the gas-phase dissociation FNO2⁺ (in loosely held pieces) → FNO + O⁺ was studied in ωB97M-V//ωB97X-D3(BJ) (remark: not checked against measurements; unsure, as CCSD(T) disagrees), where its dissociation energy at 0 K equals 4.72 eV.